DFT results

| compound | symmetry | functional | vibrational free energy at 50 K [meV per atom] | vibrational free energy at 100 K [meV per atom] | vibrational free energy at 200 K [meV per atom] | vibrational free energy at 298 K [meV per atom] | vibrational free energy at 600 K [meV per atom] | vibrational free energy at 1000 K [meV per atom] |
|---|---|---|---|---|---|---|---|---|
| Ba$_2$MgC$_6$O$_6$N$_6$ | R$\bar{3}$, rhombohedral | r2SCAN | 122 | 121 | 113 | 101 | 37 | -95 |
| Ba$_3$CoScO$_6$ | R$\bar{3}$c, rhombohedral | r²SCAN+U | 55 | 52 | 41 | 22 | -77 | -265 |